Simulation summary

[r2SCAN] CaCuZn4 (Pmma): lightness (L*) = 84, CIELAB a* = 2, b* = -2, metric chroma C*ab = 3
[r2SCAN] Pd12AgAl3 (P4/mmm): lightness (L*) = 83, CIELAB a* = 0.00, b* = 4, metric chroma C*ab = 4
[r2SCAN] Ba2MgAg3Al4 (P-4m2): lightness (L*) = 82, CIELAB a* = -2, b* = 12, metric chroma C*ab = 13
[r2SCAN] Ta2NbRu (Fm-3m): lightness (L*) = 81, CIELAB a* = 3, b* = 0.00, metric chroma C*ab = 3
[r2SCAN] YSc2Ir9 (R-3m): lightness (L*) = 84, CIELAB a* = 0.00, b* = 1, metric chroma C*ab = 1
[r2SCAN] Sc3PdSn3 (C2/m): lightness (L*) = 73, CIELAB a* = 1, b* = 1, metric chroma C*ab = 2
[r2SCAN] Zr2RuPt5 (Pbam): lightness (L*) = 79, CIELAB a* = 0.00, b* = -2, metric chroma C*ab = 2
[r²SCAN+rVV10] LaSnTe (I4/mmm): lightness (L*) = 63, CIELAB a* = 9, b* = -9, metric chroma C*ab = 13